1. the aqueous cleavage of the Si-N bond of Si(NHSiH3)(NH2)2-NHSiH3 (a cluster model of silicon nitride) by two HF, 3 further explicit waters, etchant at 1 mol/L, its parts already together, associative path: LC-ωPBE-D3(BJ)/SMD//B3LYP-D4 (remark: this method missed its lab check; the change with temperature is unreliable; probably overstates the barrier, as another protonated group would leave first; ωB97M-V's Si-N barriers are far below those from measured etch rates) common logarithm of the transition-state theory (TST) rate per bond per second with 1 molar pre-associated etchant at 80 °C 5.1
2. the aqueous cleavage of the Ge-Si bond of GeH2F-SiH3 (a cluster model of SiGe) by F⁻, 3 further explicit waters, etchant at 1 mol/L, direct path with no adduct: PBE0-D3(BJ)/SMD//B3LYP-D4 (remark: this method missed its lab check; the change with temperature is unreliable; ωB97M-V's barriers for Ge and SiGe are far above those from measured etch rates) log10 of the pseudo-first-order Eyring rate constant per bond in s⁻¹ at 80 °C and 1 mol/L etchant -10.4
3. the aqueous cleavage of the Si-Ge bond of Si(OH)2-Ge on an edge of a ten-atom cage cut from silicon and capped with H, as on a (100) face, with Si elsewhere (a cluster model of SiGe) by water, 3 further explicit waters, in pure water, associative path: r²SCAN-D4/SMD//B3LYP-D4 (remark: this method missed its lab check; the change with temperature is unreliable; ωB97M-V's barriers for Ge and SiGe are far above those from measured etch rates) common logarithm of the transition-state theory (TST) rate per bond per second in pure water at 80 °C 4.6, common logarithm of the transition-state theory (TST) rate per bond per second in pure water at 160 °C 4.7
4. Al–As bond oxidation in Al(OH)2(H2O)-AsH2 (AlAs cluster model) by aqueous Br2, 3 further explicit waters, etchant at 1 mol/L, multistep oxidation: PBE0-D3(BJ)/SMD//B3LYP-D4 (remark: this method missed its lab check; the change with temperature is unreliable; rough, as its top isn't a saddle; the metal has fewer neighbors than in many solids, so may react far more easily than its film; the metal may hold too few waters; ωB97M-V's barriers on metals are below measured ones) log10 of the pseudo-first-order Eyring rate constant per bond in s⁻¹ at 80 °C and 1 mol/L etchant 11.5
5. aqueous-phase Si–O bond cleavage by H2O, aided by NH3, in the SiO_xN_y model cluster Si(NH2)(OH)2-OSiH3, 3 further explicit waters, etchant at 1 mol/L, associative path: PBE0-D3(BJ)/SMD//B3LYP-D4 (remark: this method missed its lab check; the change with temperature is unreliable; probably overstates the barrier, as another protonated group would leave first) log10 of the pseudo-first-order Eyring rate constant per bond in s⁻¹ at 80 °C and 1 mol/L etchant 3.3
6. Si(OH)3-C6H5 cluster (modelling a low-k film, as deposited or after a plasma) undergoing H3O⁺-assisted hydrolysis of its Si-C bond in water, 3 further explicit waters, etchant at 1 mol/L, direct path with no adduct: r²SCAN-D4/SMD//B3LYP-D4 (remark: this method missed its lab check; the change with temperature is unreliable; probably too high, as the hydronium must stay beside the bond) log10 of the pseudo-first-order Eyring rate constant per bond in s⁻¹ at 80 °C and 1 mol/L etchant -4.7, log10 of the pseudo-first-order Eyring rate constant per bond in s⁻¹ at 160 °C and 1 mol/L etchant -3.4
7. Si–N bond rupture upon HF attack on the silicon nitride model compound Si(NH2)2(OH)-NHSiH3 in aqueous media, no further explicit waters, etchant at 1 mol/L, associative path: r²SCAN-D4/SMD//B3LYP-D4 (remark: this method missed its lab check; the change with temperature is unreliable; probably overstates the barrier, as another protonated group would leave first; ωB97M-V's Si-N barriers are far below those from measured etch rates) log10 of the pseudo-first-order Eyring rate constant per bond in s⁻¹ at 80 °C and 1 mol/L etchant -2.5
8. the aqueous cleavage of the Sc-O bond of ScCl2(H2O)-OSc(OH)2(H2O) (a cluster model of Sc2O3) by OH⁻, 3 further explicit waters, etchant at 1 mol/L, hydrolysis: ωB97M-V/C-PCM//B3LYP-D4 (remark: this method missed its lab check; the change with temperature is unreliable; the metal has fewer neighbors than in many solids, so may react far more easily than its film; the metal may hold too few waters; ωB97M-V's barriers on metals are below measured ones; forms with a further bridge, which can be much lower, were left out) log10 of the pseudo-first-order Eyring rate constant per bond in s⁻¹ at 80 °C and 1 mol/L etchant 4.0
9. aqueous-phase oxidation of GeH(OH)2-SiH3 (a cluster representing SiGe) at the Ge-Si bond by the ClO⁻ ion, 3 further explicit waters, etchant at 1 mol/L, multistep oxidation: ωB97M-V/C-PCM//B3LYP-D4 (remark: this method missed its lab check; the change with temperature is unreliable; only the oxidant's O transfer was searched, and its Cl transfer may be much faster; ωB97M-V's barriers for Ge and SiGe are far above those from measured etch rates) log10 of the pseudo-first-order Eyring rate constant per bond in s⁻¹ at 80 °C and 1 mol/L etchant 5.0
10. H2SO4-induced splitting of In(OH)2(H2O)-OIn(OH)2(H2O) (In2O3 model cluster) at its In–O bond under aqueous conditions, 3 further explicit waters, etchant at 1 mol/L, its parts already together, a path on which the metal first binds the new group: r²SCAN-D4/SMD//B3LYP-D4 (remark: this method missed its lab check; the change with temperature is unreliable; the metal has fewer neighbors than in many solids, so may react far more easily than its film; the metal may hold too few waters; ωB97M-V's barriers on metals are below measured ones; forms with a further bridge, which can be much lower, were left out) common logarithm of the transition-state theory (TST) rate per bond per second with 1 molar pre-associated etchant at 160 °C 6.5
11. the aqueous cleavage of the Al-O bond of Al(OH)2(H2O)-OSi(OH)3 (a cluster model of a silicate of Al) by HCl, 3 further explicit waters, etchant at 1 mol/L, its parts already together, a path on which the metal first binds the new group: LC-ωPBE-D3(BJ)/SMD//B3LYP-D4 (remark: this method missed its lab check; the change with temperature is unreliable; the metal has fewer neighbors than in many solids, so may react far more easily than its film; the metal may hold too few waters; ωB97M-V's barriers on metals are below measured ones; forms with a further bridge, which can be much lower, were left out) common logarithm of the transition-state theory (TST) rate per bond per second with 1 molar pre-associated etchant at 80 °C 4.1
12. Si–C scission (cluster: Si(OH)3-CH3, model for: low-k OSG, etchant: aq. HF2⁻), 1 further explicit water, etchant at 1 mol/L, associative path: ωB97M-V/C-PCM//B3LYP-D4 (remark: this method missed its lab check; the change with temperature is unreliable; B3LYP-D4 and ωB97M-V disagree, so the saddle may be misplaced; with so few waters the barrier may be far off) log10 of the pseudo-first-order Eyring rate constant per bond in s⁻¹ at 80 °C and 1 mol/L etchant -11.5
13. splitting of the Mo–N bond of MoO2(OH)-NHMoO2OH (a molecular model of the oxidised surface of molybdenum nitride) on reaction with H3PO4 in water, 3 further explicit waters, etchant at 1 mol/L, a path on which the metal first binds the new group: r²SCAN-D4/SMD//B3LYP-D4 (remark: this method missed its lab check; the change with temperature is unreliable; rough, as its top isn't a saddle; the metal has fewer neighbors than in many solids, so may react far more easily than its film; the metal may hold too few waters; ωB97M-V's barriers on metals are below measured ones; forms with a further bridge, which can be much lower, were left out) log10 of the pseudo-first-order Eyring rate constant per bond in s⁻¹ at 80 °C and 1 mol/L etchant 10.0, log10 of the pseudo-first-order Eyring rate constant per bond in s⁻¹ at 160 °C and 1 mol/L etchant 10.0
14. HF/H3O⁺ cleavage of the Si-O bond in Si(CH2NH2)(OH)2-OSiH3, a cluster model of a low-k film or silane monolayer, in aqueous solution, 3 further explicit waters, etchant at 1 mol/L, its parts already together, associative path: LC-ωPBE-D3(BJ)/SMD//B3LYP-D4 (remark: this method missed its lab check; the change with temperature is unreliable) common logarithm of the transition-state theory (TST) rate per bond per second with 1 molar pre-associated etchant at 80 °C 8.8
15. the aqueous cleavage of the Si-O bond of SiF-O at a corner of the cube Si8O12, whose other corners bear H (a cluster model of SiO2) by HF with H3O⁺, 3 further explicit waters, etchant at 1 mol/L, its parts already together, associative path: r²SCAN-D4/SMD//B3LYP-D4 (remark: this method missed its lab check; the change with temperature is unreliable) common logarithm of the transition-state theory (TST) rate per bond per second with 1 molar pre-associated etchant at 80 °C 0.1
16. the aqueous oxidation of the Si-Si bond of SiH2(SiH3)-SiH3 (a cluster model of silicon) by H2O2 with H3O⁺, 3 further explicit waters, etchant at 1 mol/L, its parts already together, one-step oxidation: r²SCAN-D4/SMD//B3LYP-D4 (remark: this method missed its lab check; the change with temperature is unreliable; another saddle is lower in this method) common logarithm of the transition-state theory (TST) rate per bond per second with 1 molar pre-associated etchant at 80 °C -2.8
17. aqueous cleavage of the Zn-O bond of Zn(OH)(H2O)2-OZn(OH)(H2O)2 (a cluster model of an oxide of In, Ga, Zn or Sn, such as IGZO or ITO) by NH2OH (by its O), 3 further explicit waters, etchant at 1 mol/L, a path on which the metal first binds the new group: ωB97M-V/C-PCM//B3LYP-D4 (remark: this method missed its lab check; the change with temperature is unreliable; the metal has fewer neighbors than in many solids, so may react far more easily than its film; the metal may hold too few waters; ωB97M-V's barriers on metals are below measured ones; forms with a further bridge, which can be much lower, were left out) log10 of the pseudo-first-order Eyring rate constant per bond in s⁻¹ at 80 °C and 1 mol/L etchant 7.1
18. the aqueous cleavage of the Ge-O bond of GeH2(SiH3)-OH (a cluster model of SiGe) by F⁻, 3 further explicit waters, etchant at 1 mol/L, associative path: ωB97M-V/C-PCM//B3LYP-D4 (remark: this method missed its lab check; rough, as its top isn't a saddle) log10 of the pseudo-first-order Eyring rate constant per bond in s⁻¹ at 25 °C and 1 mol/L etchant -2.8
19. cleavage of the Ti-N bond by aqueous Cl⁻ in the Ti(OH)3-NHTi(OH)3 cluster model of an oxidized Ti nitride surface, 3 further explicit waters, etchant at 1 mol/L, a path on which the metal first binds the new group: PBE0-D3(BJ)/SMD//B3LYP-D4 (remark: this method missed its lab check; the change with temperature is unreliable; the metal has fewer neighbors than in many solids, so may react far more easily than its film; the metal may hold too few waters; ωB97M-V's barriers on metals are below measured ones; forms with a further bridge, which can be much lower, were left out) log10 of the pseudo-first-order Eyring rate constant per bond in s⁻¹ at 80 °C and 1 mol/L etchant 8.7
20. the aqueous cleavage of the Si-N bond of Si(OH)3-N(CH3)2 (a cluster model of SiCN) by water (helped by H3PO4), 3 further explicit waters, etchant at 1 mol/L, associative path: PBE0-D3(BJ)/SMD//B3LYP-D4 (remark: this method missed its lab check; the change with temperature is unreliable; ωB97M-V's Si-N barriers are far below those from measured etch rates) log10 of the pseudo-first-order Eyring rate constant per bond in s⁻¹ at 80 °C and 1 mol/L etchant 9.2, log10 of the pseudo-first-order Eyring rate constant per bond in s⁻¹ at 160 °C and 1 mol/L etchant 9.8
21. H2PO4⁻-mediated Si–N bond breaking in the Si(NH2)2(OH)-NH2 cluster model of silicon nitride in water, 3 further explicit waters, etchant at 1 mol/L, associative path: ωB97M-V/C-PCM//B3LYP-D4 (remark: this method missed its lab check; the change with temperature is unreliable; ωB97M-V's Si-N barriers are far below those from measured etch rates) log10 of the pseudo-first-order Eyring rate constant per bond in s⁻¹ at 80 °C and 1 mol/L etchant 5.7, log10 of the pseudo-first-order Eyring rate constant per bond in s⁻¹ at 160 °C and 1 mol/L etchant 5.3
22. the aqueous cleavage of the Si-C bond of Si(OH)3-CH3 (a cluster model of a low-k organosilicate) by HF, 2 further explicit waters, etchant at 1 mol/L, associative path: DLPNO-CCSD(T)/CBS//B3LYP-D4 plus ωB97M-V/SMD solvation (remark: this method missed its lab check; the change with temperature is unreliable) log10 of the pseudo-first-order Eyring rate constant per bond in s⁻¹ at 80 °C and 1 mol/L etchant -15.2
23. aqueous cleavage of the Si-O bond of Si-OH at a corner of the cube Si8O12, whose other corners bear H (a cluster model of SiO2) by OH⁻, 3 further explicit waters, etchant at 1 mol/L, associative path: LC-ωPBE-D3(BJ)/SMD//B3LYP-D4 (remark: this method missed its lab check; the change with temperature is unreliable) log10 of the pseudo-first-order Eyring rate constant per bond in s⁻¹ at 80 °C and 1 mol/L etchant 2.7
24. HF-induced splitting of Sn(OH)2F-OSn(OH)3 (SnO2 model cluster) at its Sn–O bond under aqueous conditions, 3 further explicit waters, etchant at 1 mol/L, a path on which the metal first binds the new group: LC-ωPBE-D3(BJ)/SMD//B3LYP-D4 (remark: this method missed its lab check; the change with temperature is unreliable; the metal has fewer neighbors than in many solids, so may react far more easily than its film; the metal may hold too few waters; ωB97M-V's barriers on metals are below measured ones; forms with a further bridge, which can be much lower, were left out) log10 of the pseudo-first-order Eyring rate constant per bond in s⁻¹ at 80 °C and 1 mol/L etchant 4.6
25. Hf-O bond breaking in the cluster Hf(OH)3-OY(OH)2(H2O), modelling doped or mixed HfO2, by HF2⁻ in aqueous solution, 3 further explicit waters, etchant at 1 mol/L, a path on which the metal first binds the new group: ωB97M-V/C-PCM//B3LYP-D4 (remark: this method missed its lab check; the change with temperature is unreliable; the metal has fewer neighbors than in many solids, so may react far more easily than its film; the metal may hold too few waters; ωB97M-V's barriers on metals are below measured ones; forms with a further bridge, which can be much lower, were left out) log10 of the pseudo-first-order Eyring rate constant per bond in s⁻¹ at 80 °C and 1 mol/L etchant 2.3
26. aqueous cleavage of the Ga-O bond of Ga(OH)2(H2O)-OSn(OH)3 (a cluster model of an oxide of In, Ga, Zn or Sn, such as IGZO or ITO) by HF with H3O⁺, 3 further explicit waters, etchant at 1 mol/L, its parts already together, a path on which the metal first binds the new group: ωB97M-V/C-PCM//B3LYP-D4 (remark: this method missed its lab check; the change with temperature is unreliable; the metal has fewer neighbors than in many solids, so may react far more easily than its film; the metal may hold too few waters; ωB97M-V's barriers on metals are below measured ones; forms with a further bridge, which can be much lower, were left out) common logarithm of the transition-state theory (TST) rate per bond per second with 1 molar pre-associated etchant at 80 °C 4.2
27. Si–O scission (cluster: Si(CH3)(OH)2-OSiH3, model for: low-k OSG, etchant: aq. OH⁻), 1 further explicit water, etchant at 1 mol/L, associative path: PBE0-D3(BJ)/SMD//B3LYP-D4 (remark: this method missed its lab check; the change with temperature is unreliable; with so few waters the barrier may be far off) log10 of the pseudo-first-order Eyring rate constant per bond in s⁻¹ at 80 °C and 1 mol/L etchant 4.1
28. the aqueous cleavage of the Si-H bond of Si(SiH3)2(OH)-H (a cluster model of silicon) by OH⁻, 3 further explicit waters, etchant at 1 mol/L, associative path: r²SCAN-D4/SMD//B3LYP-D4 (remark: this method missed its lab check; the change with temperature is unreliable; rough, as its top isn't a saddle) log10 of the pseudo-first-order Eyring rate constant per bond in s⁻¹ at 80 °C and 1 mol/L etchant 5.1
29. reaction of the NH2O⁻ ion with Si(GeH3)3-H (a cluster model of SiGe) in water that breaks the Si-H bond, 3 further explicit waters, etchant at 1 mol/L, associative path: r²SCAN-D4/SMD//B3LYP-D4 (remark: this method missed its lab check; the change with temperature is unreliable) log10 of the pseudo-first-order Eyring rate constant per bond in s⁻¹ at 80 °C and 1 mol/L etchant 1.5
30. breaking of the Si-O bond in a cluster model of SiO2, SiF3-OSi(OH)3, by aqueous H2O2 along a pathway that preserves the latter's O-O bond, 3 further explicit waters, etchant at 1 mol/L, associative path: PBE0-D3(BJ)/SMD//B3LYP-D4 (remark: this method missed its lab check; the change with temperature is unreliable) log10 of the pseudo-first-order Eyring rate constant per bond in s⁻¹ at 80 °C and 1 mol/L etchant 2.1
31. hydrolytic Si–N scission mediated by aqueous H3PO4 in a Si(NHSiH3)2(NH2)-NH2 cluster representing silicon nitride, 3 further explicit waters, etchant at 1 mol/L, associative path: ωB97M-V/C-PCM//B3LYP-D4 (remark: this method missed its lab check; the change with temperature is unreliable; another of the molecules may react from a side branch more easily; ωB97M-V's Si-N barriers are far below those from measured etch rates) log10 of the pseudo-first-order Eyring rate constant per bond in s⁻¹ at 80 °C and 1 mol/L etchant 4.2, log10 of the pseudo-first-order Eyring rate constant per bond in s⁻¹ at 160 °C and 1 mol/L etchant 5.7
32. aqueous oxidation of the Si-As bond of SiF3-AsH2 (a cluster model of arsenic-doped silicon) by peracetic acid, 3 further explicit waters, etchant at 1 mol/L, multistep oxidation: LC-ωPBE-D3(BJ)/SMD//B3LYP-D4 (remark: this method missed its lab check; the change with temperature is unreliable) log10 of the pseudo-first-order Eyring rate constant per bond in s⁻¹ at 80 °C and 1 mol/L etchant -1.2